1. elpasolite Cs2KAlF6 [Fm-3m], (111) surface: r²SCAN (remark: may be polar) surface formation energy 0.8 J m-2
2. RbZr4O2N3 [P63/mmc]: r²SCAN ρ 6.56 g/cm³, energy relative to competing phases 77 meV atom⁻¹, cohesive energy per atom 6.57 eV per atom, D(EF) 0.25 per eV per atom
3. Ca2Hf3O8 [P-1], (201) surface: r²SCAN ionization potential (IP) 6.1 eV
4. orthorhombic TiCrIn₅ [No. 65]: revTPSS maximum on-site magnetic moment 3.20 Bohr magnetons, spontaneous magnetization 0.00 T, abs(P(EF)) 0.00 %, energy of the lowest non-ferromagnetic order relative to the ferromagnetic state -67 meV per magnetic atom
5. orthorhombic Si₂(CN₂)N₂ (100) surface [No. 41]: RPBE NH₃ adsorption energy (RPBE) -1.56 eV
6. orthorhombic Mg₂Zr₃N₅ [No. 65]: r²SCAN E_f -1.7 eV per atom
7. NaSrTeF [P4/nmm]: r2SCAN+rVV10 ρ 4.38 g/cm³, cohesive energy per atom 4.09 eV per atom
8. Mn2InN [I4/mmm], neutral In vacancy: r²SCAN total magnetic moment difference (cell with one vacancy minus perfect cell) 1.37 Bohr magnetons